First-principles data

We ran r2SCAN+rVV10 shifted to the HSE06 gap on C18H36Cl4N8O6Pt (space group P-1) and found that its RI (long-wavelength limit) is 1.73, its ε$_{∞}$ is 3.00, its refractive index at 589 nm is 1.78, its birefringence in the long-wavelength limit is 0.174, its birefringence at a wavelength of 589 nm is 0.209 and its V-number is 21.
When tetragonal PaRb$_{2}$F$_{6}$ (space group P4$_{2}$/mnm, #136) is calculated with r2SCAN shifted to the HSE06 gap, the RI (long-wavelength limit) is 1.40, the ε$_{∞}$ is 1.96, the refractive index at 589 nm is 1.41, the birefringence in the long-wavelength limit is 0.013, the birefringence at a wavelength of 589 nm is 0.013 and the V-number is 65.
When triclinic W$_{2}$ZnCuO$_{8}$ (space group P1, #1) is calculated with r2SCAN shifted to the HSE06 gap, the RI (long-wavelength limit) is 2.17, the ε$_{∞}$ is 4.70, the refractive index at 589 nm is 2.22, the birefringence in the long-wavelength limit is 0.179, the birefringence at a wavelength of 589 nm is 0.201 and the V-number is 28.
When monoclinic La$_{2}$PbCl$_{8}$ (space group C2/m, #12) is calculated with r2SCAN+rVV10 shifted to the HSE06 gap, the RI (long-wavelength limit) is 2.02, the ε$_{∞}$ is 4.07, the refractive index at 589 nm is 2.07, the birefringence in the long-wavelength limit is 0.073, the birefringence at a wavelength of 589 nm is 0.078 and the V-number is 28.
We ran r2SCAN shifted to the HSE06 gap on monoclinic Li$_{2}$CO$_{3}$ and found that its RI (long-wavelength limit) is 1.54, its ε$_{∞}$ is 2.37, its refractive index at 589 nm is 1.55, its birefringence in the long-wavelength limit is 0.168, its birefringence at a wavelength of 589 nm is 0.177 and its V-number is 70. When it is measured, the refractive index is 1.43 (monoclinic, at 589 nm, lower of two listed values).
We ran r2SCAN shifted to the HSE06 gap on Ag4SiSe4 (space group Cm) and found that its RI (long-wavelength limit) is 2.93, its ε$_{∞}$ is 8.60, its refractive index at 589 nm is 3.68, its birefringence in the long-wavelength limit is 0.308, its birefringence at a wavelength of 589 nm is 0.764 and its optical absorption edge at 1 μm⁻¹ (direct transitions only) is 1.60 eV.
When cubic CrAgRb$_{2}$Cl$_{6}$ (space group Fm-3m, #225) is calculated with r2SCAN+U+rVV10 shifted to the HSE06 gap, the RI (long-wavelength limit) is 1.94, the ε$_{∞}$ is 3.77, the refractive index at 589 nm is 2.05, the V-number is 8.6, the optical absorption edge at 1 μm⁻¹ (direct transitions only) is 2.96 eV and the calculated absorption onset relative to the band gap is 0.00 eV.
When C12H12Cu2O4S4 (space group P21/c) is calculated with r2SCAN+rVV10 shifted to the HSE06 gap, the RI (long-wavelength limit) is 1.86, the ε$_{∞}$ is 3.46, the refractive index at 589 nm is 1.92, the birefringence in the long-wavelength limit is 0.123, the birefringence at a wavelength of 589 nm is 0.152 and the V-number is 18.
When triclinic Bi$_{2}$NaCl$_{7}$ (space group P-1, #2) is calculated with r2SCAN+rVV10 shifted to the HSE06 gap, the RI (long-wavelength limit) is 2.04, the ε$_{∞}$ is 4.15, the refractive index at 589 nm is 2.11, the birefringence in the long-wavelength limit is 0.025, the birefringence at a wavelength of 589 nm is 0.029 and the V-number is 19.
When C8H20Br4N2Pb (space group P21/c) is calculated with r2SCAN shifted to the HSE06 gap+SOC, the RI (long-wavelength limit) is 1.83, the ε$_{∞}$ is 3.37, the refractive index at 589 nm is 1.93, the birefringence in the long-wavelength limit is 0.044, the birefringence at a wavelength of 589 nm is 0.083 and the optical absorption edge at 1 μm⁻¹ (direct transitions only) is 2.54 eV.
When orthorhombic ZnSb$_{2}$O$_{3}$Cl$_{2}$ (space group Pnma, #62) is calculated with r2SCAN+rVV10 shifted to the HSE06 gap, the RI (long-wavelength limit) is 2.00, the ε$_{∞}$ is 3.98, the refractive index at 589 nm is 2.05, the birefringence in the long-wavelength limit is 0.040, the birefringence at a wavelength of 589 nm is 0.046 and the V-number is 27.
When tetragonal CsPb2Cl5 (space group I4/mcm) is calculated with r2SCAN+rVV10 shifted to the HSE06 gap, the RI (long-wavelength limit) is 2.00, the ε$_{∞}$ is 4.02, the refractive index at 589 nm is 2.07, the birefringence in the long-wavelength limit is 0.065, the birefringence at a wavelength of 589 nm is 0.076 and the V-number is 23.
We ran r2SCAN shifted to the HSE06 gap+SOC on monoclinic NpNa$_{2}$N$_{3}$ (space group C2/m, #12) and found that its RI (long-wavelength limit) is 2.72, its ε$_{∞}$ is 7.40, its refractive index at 589 nm is 2.90, its birefringence in the long-wavelength limit is 0.740, its birefringence at a wavelength of 589 nm is 0.963 and its optical absorption edge at 1 μm⁻¹ (direct transitions only) is 1.83 eV.
When monoclinic PtMnSbO$_{6}$ (space group Pc, #7) is calculated with r2SCAN+U shifted to the HSE06 gap, the RI (long-wavelength limit) is 2.54, the ε$_{∞}$ is 6.43, the refractive index at 589 nm is 3.07, the birefringence in the long-wavelength limit is 0.142, the birefringence at a wavelength of 589 nm is 0.491 and the optical absorption edge at 1 μm⁻¹ (direct transitions only) is 1.96 eV.
We ran r2SCAN+rVV10 shifted to the HSE06 gap on triclinic PdO$_{2}$F$_{2}$ (space group P-1, #2) and found that its RI (long-wavelength limit) is 2.59, its ε$_{∞}$ is 6.73, its refractive index at 589 nm is 3.50, its birefringence in the long-wavelength limit is 1.289, its birefringence at a wavelength of 589 nm is 2.740 and its optical absorption edge at 1 μm⁻¹ (direct transitions only) is 2.21 eV.
We ran r2SCAN+rVV10 shifted to the HSE06 gap on cubic GdLiCs$_{2}$At$_{6}$ (space group Fm-3m, #225) and found that its RI (long-wavelength limit) is 2.01, its ε$_{∞}$ is 4.03, its refractive index at 589 nm is 2.08, its V-number is 18, its optical absorption edge at 1 μm⁻¹ (direct transitions only) is 3.39 eV and its calculated absorption onset relative to the band gap is 0.07 eV.